Computed values

| formula | space group | system | functional | remark | volume [Å³/atom] |
|---|---|---|---|---|---|
| Ir2 Mg1 O6 | P4_2/mnm, tetragonal | - | PBEsol | - | 10.6 |
| Ag3 Mn1 | Pm-3m, cubic | - | WC | not the ground state | 16.4 |
| Ni5MgAs | P4/mmm | - | r²SCAN | - | 12.3 |
| Fe2Si (diiron silicide) | P-3m1, trigonal | spin-unpolarized | LDA | - | 10.0 |
| C18H12Br4 | P-1, triclinic | +2.4% (001) biaxial strain | rVV10 | - | 13.0 |
| Cr2Co3 | I4/mmm | at 5 GPa | PET-OMat-S (machine-learned potential) | - | 10.5 |
| Bi2 In1 Mg1 Mn4 Pd8 | C2/m, monoclinic | - | HISS | - | 17.1 |
| Sb2 Sc3 Te1 | P6_3/mmc, hexagonal | [1-100] axis strained uniaxially by +1% | MACE-MPA-0 (machine-learned potential) | - | 25.8 |
| As1 C2 V4 Zn1 | P-6m2, hexagonal | [11-20] axis strained uniaxially by +0.75% | PBEsol | - | 11.6 |
| Sc4SiPS2 | Cmme | - | PBEsol | - | 18.0 |
| TlCuTiS3 | P21/m | - | r²SCAN | - | 20.8 |
| Al1 La1 Ru1 | C2/m, monoclinic | - | r²SCAN | - | 22.2 |